- tetragonal GaAg4Mg (space group P4/mmm): r2SCAN free-carrier plasma energy without interband screening 7.80 eV, ħω of the lowest plasmon 9.07 eV, Q_LSP (−ε′/ε″) at 633 nm 0.95, αs (opaque sample) 18 %, visible light transmission (VLT) through a 10 nm film 26 %, spectral extent of optical hyperbolicity 0.00 eV
- Ce3PdIn11 (space group P4/mmm): r2SCAN Ce 5d orbital occupancy per atom 2.5, occupied Ce 5d band centre relative to EF -2.24 eV, Ce 4f orbital occupancy per atom 1.1, occupied Ce 4f band centre relative to EF -0.43 eV, Pd 4d orbital occupancy per atom 9.3, occupied Pd 4d band centre relative to EF -3.63 eV
- orthorhombic Zn3IrSr4 (space group Pmm2): r2SCAN N(EF) 0.62 per eV per atom
- monoclinic InMnAc2O6 (space group C2/m): r²SCAN+U magnetic moment at the Mn site 3.35 μB
- Ba3Ta2S8 (space group P2/m): r²SCAN+rVV10 effective hole mass parallel to b 0.60 mₑ, hole effective mass at 7° from the a axis 1.1 mₑ, effective hole mass along a direction tilted 7° from the normal to the a–b plane 2.5 mₑ
- orthorhombic In6Ir6Ca (space group Immm): r2SCAN worst-axis ρ0λ 25.9 ×10⁻¹⁶ Ω m²
- tetragonal Pd4Nb (space group I4/m): r2SCAN incompressibility 205 GPa
- orthorhombic AgPd3Sr3 (space group Cmcm): r2SCAN mean atoms-in-molecules (AIM) charge on Sr 1.30 e, mean atoms-in-molecules (AIM) charge on Pd -1.13 e, mean atoms-in-molecules (AIM) charge on Ag -0.52 e
- orthorhombic GaCu3La2 (space group Pmm2): r2SCAN plasma frequency ωp 3.74 eV, RMS Fermi velocity 4.51 ×10⁵ m/s, resistivity–mean free path product (ρλ) 16.9 ×10⁻¹⁶ Ω m², smallest principal plasma frequency 2.95 eV, maximum Drude plasma frequency 4.20 eV, ρλ product along the best axis 14.2 ×10⁻¹⁶ Ω m²
- rhombohedral Sc3BiNa4S8 (space group R-3m): r2SCAN mn* parallel to the (001) plane 0.86 mₑ, electron effective mass along [001] 1.7 mₑ
- tetragonal Au2PtMn (space group P4/mmm): r2SCAN Re εr at 633 nm wavelength -11, imaginary part of the dielectric constant at a wavelength of 633 nm 28
- monoclinic HgLi2P4O12 (space group P21/c): r2SCAN electron mass 21° off the c-axis 0.94 mₑ, electron effective mass along b 1.2 mₑ, electron eff. mass (21° off the (100) normal) 1.2 mₑ
- monoclinic V2Ga2O7 (space group C2/c): r²SCAN+U mean Ga Bader volume 7.9 Å³, mean V Bader volume 7.8 Å³, mean O Bader volume 14.2 Å³
- CsNiF3 (space group R-3m): r²SCAN+U mean Cs Bader volume 31.2 Å³, mean Ni Bader volume 8.9 Å³, mean F Bader volume 13.7 Å³
- orthorhombic SnNi3Y4 (space group Pmm2): r2SCAN interband imaginary permittivity ε″ at 0.5 eV 59, interband imaginary permittivity ε″ at 0.75 eV 37, interband imaginary permittivity ε″ at 1 eV 34, interband imaginary permittivity ε″ at 1.25 eV 29, interband imaginary permittivity ε″ at 1.5 eV 23, interband imaginary permittivity ε″ at 2 eV 17
- hexagonal Ni12Dy2As7 (space group P-6): r2SCAN shear modulus 53.6 GPa, tensile modulus 145 GPa, Poisson's ratio (μ) 0.35, mass density 9.09 g/cm³, hydrostatic bulk modulus 161 GPa, universal anisotropy index A^U 0.06